rev-vdW-DF2 run on oxygen interstitial in the subsurface region of IrSi(011) (Si-terminated), axes b < a < c, 1.3 O atoms/nm², most stable site up to 2.15 Å deep (remark: this method missed its lab check on pure metals) finished: absorption energy E_abs (O from gaseous H2O minus H2, negative values exothermic) = 1.88 eV, energy with respect to surface-adsorbed O = 1.83 eV
r²SCAN run on PbS (Fm-3m, no. 225), cleavage fracture on (110) planes, with a stepped cut in a cell of 5.98 × 8.45 Å (remark: not checked against measurements; may depend on the slab's thickness) finished: ideal work of separation to form two relaxed surfaces in the most favorable configuration found with r2SCAN = 0.644 J/m^2
r2SCAN on HSE06 geometries run on wurtzite GaN (P63mc), interstitial F next to interstitial H, charge +1, spin 1/2, about C1 symmetry (remark: a lower, rearranged state exists) finished: net spin magnetization summed over all F sites = 0.09 electrons, net spin magnetization summed over all Ga sites = -0.01 electrons, net spin magnetization summed over all H sites = 0.04 electrons, net spin magnetization summed over all N sites = 0.87 electrons
transition-state theory on optB88-vdW//r2SCAN+rVV10 run on amorphous Si3N4 with 4.3 NH2 and 4.3 NH per nm², carrying the product of N-H* + Ru(C6H6)(chd) → N-Ru(C6H6)(chd·H)*, H2 adsorbed, 1.16 nm² cell, gas at 10 Pa (remark: not checked against measurements; one patch of a glass that a learned potential made; the precursor's own reaction is doubtful; the slab has a lower form) finished: log10 θ_mol,eq (fractional, non-reactive) at 250 °C = -7.0
LDA run on cation-codoped polar orthorhombic ZrO2 containing Sc (6.25% of cation sites) and Mo (3.12% of cation sites), stress-free, one quasi-random Zr29Sc2MoO64 cell (remark: not checked against measurements) finished: K_VRH = 214 GPa, shear modulus G (VRH) = 107 GPa
RPBE//r2SCAN+rVV10 run on Cu(111) (clean surface), reaction Zr(NMe2)4 → Zr(NMe2)3* + NMe2* (Zr(NMe2)4 = tetrakis(dimethylamido)zirconium), 0.88 nm² cell (remark: not checked against measurements) finished: energy of the adsorbed products relative to the separated reactants, with surface annealing = 1.49 eV
HSE06 on r2SCAN geometries run on a-InGaZnO4 (cooling rate 270 K/ps), In atom (neighbours O at 2.03, 2.05, 2.21, 2.25 and 2.31 Å; nearest metal Ga at 2.88 Å; 2.4 Å from the defect) at an O vacancy (charge +2; the missing O was bonded to 2 In and 2 Zn; nearest metals In at 2.2 Å, In at 2.4 Å, Zn at 2.7 Å, Zn at 2.9 Å and Zn at 3.1 Å) (remark: such values missed their lab check, which had only other elements; a learned potential made the glass; the sign means little, as η is near 1) finished: ¹¹⁵In quadrupolar coupling constant C_Q = -319 MHz, asymmetry parameter of the nuclear quadrupole interaction = 0.91
harmonic transition-state theory on rev-vdW-DF2 run on reaction Mo((CH3)3CN)2(N(CH3)2)* → Mo((CH3)3CN)2* + N(CH3)2* on Mo(111) (remark: this method missed its lab check on barriers) finished: log10(k_f/s⁻¹) at 200 °C = 12.4, log10(k_f/s⁻¹) at 300 °C = 12.6, log10(k_f/s⁻¹) at 400 °C = 12.7, log₁₀(k_−1/s⁻¹), reverse step, per site with θ = 1 for each reacting adsorbate, T = 300 °C = 4.1
RPBE + Boltzmann transport run on In3Mg (Pm-3m, no. 221) (remark: the same calculation in r2SCAN missed its lab check) finished: λ_mfp at 295 K, from ρλ/ρ_e-ph = 10.3 nm, λ_e (current-weighted, T = 295 K) = 10.7 nm
one-shot HSE06 on r2SCAN+rVV10 orbitals and geometries run on a free-standing (110) film of 2 cation layers cut from tetragonal (P42/nmc) HfO2, indexed on a 3.6 × 3.6 × 5.2 Å cell, with 2 H2O taken up on each face per 26 Å² cell (remark: not checked against measurements) finished: formation energy relative to monoclinic P21/c bulk and gas-phase H2O at 0 K = 51.8 meV per cation, parent bulk phase energy with the monoclinic (P21/c) bulk set to zero = 155.5 meV per cation
DLPNO-CCSD(T)/CBS//B3LYP-D4 plus ωB97M-V/SMD solvation run on the aqueous reaction H2O + SiH2(OH)(SiH2SiH3) → SiH2(OH)2 + Si2H6, undissociated molecules at 1 mol/L in pure water, no explicit solvent (remark: checked against only a few measurements) finished: reaction Gibbs energy Δ_rG at 25 °C = -110.0 kJ/mol
ωB97M-V//ωB97X-D3(BJ) run on capture of a free electron by vapor-phase CoCl2(OH) with dissociation to CoCl2⁻ + OH (remark: not checked against measurements; unsure, as CCSD(T) disagrees) finished: thermodynamic threshold energy at 0 K = -0.81 eV